Calculated properties

## EuZnTe2 (R-3m)
PBE results
ΔHf: -0.83 eV per atom

## tungsten triselenide (WSe₃) (P-42₁m, no. 113)
PBE results
ΔHf: -0.02 eV per atom

## HfTiO4 (I-4m2), +2% uniaxial strain along [001]
PET-OMAD-S (machine-learned potential) results
cell volume per atom: 12.7 Å³ per atom

## CaO₂Sr (R-3m, no. 166)
PBEsol results
electron band mass: 0.54 m₀

## AsInNi₆ (P4/mmm, no. 123), +2.4% biaxial strain in the (100) plane, other dimensions held
MACE-MPA-0 (machine-learned potential) results
strain energy per atom: 15.39 meV/atom
avg. in-plane stress (+ = tension): 7.732 GPa

## alpha-sodium cobalt oxide
MACE-MPA-0 (machine-learned potential) results
cell volume per atom: 10.0 Å³ per atom

## wurtzite cuprous iodide
PBE+D4 results
bulk modulus B0: 44 GPa
measured: CuI (F-43m): bulk modulus 35.5 GPa

## HfO₆Sr₂Zr (C2/m, no. 12)
optB88-vdW results
remark: doubtful
directionally averaged hole effective mass (harmonic mean): 2.232 m₀

## MgO₂Zn (R-3m, no. 166), +1% biaxial strain in the (0001) plane
rigid-ion Morse (force field) results
cell volume per atom: 9.4 Å³ per atom

## GeSb₄SnTe₈ (P2/m, no. 10)
r2SCAN results
lattice parameter along the a axis: 7.458 Å
cell length b: 4.387 Å
c-axis lattice parameter: 13.41 Å
density: 6.557 g/cm3
average nearest-neighbour interatomic distance: 2.950 Å
β angle of the conventional unit cell: 101.3 deg

## MnReS₄ (P-1, no. 2), -1.5% uniaxial strain along [001]
PBE results
computed band gap: 0.69 eV

## Ga₄P₃Sb (Amm2, no. 38)
GFN1-xTB (tight binding) results
remark: without LO-TO splitting
ω_max(Γ): 310 1/cm

## Mo₃Se₈W (P-6m2, no. 187)
rev-vdW-DF2 results
lattice parameter along the a axis: 3.303 Å
c-axis lattice parameter: 26.08 Å
density: 7.438 g/cm3
average nearest-neighbour interatomic distance: 2.541 Å

## Ge₃PtRu₃Si (Pm, no. 6)
SevenNet-l3i5 (machine-learned potential) results
bulk modulus B0: 175 GPa

## SmLaRh2Pt2 (Imm2), -1.5% biaxial strain in the (001) plane
MACE-MPA-0 (machine-learned potential) results
cell volume per atom: 19.2 Å³ per atom

## alpha-PbO2-type stannic oxide, -2.25% uniaxial strain along [100], other dimensions held
r2SCAN results
static k value: 11.4
measured: unstrained SnO2 (cassiterite, P42/mnm): static permittivity 14 (natural mineral grains)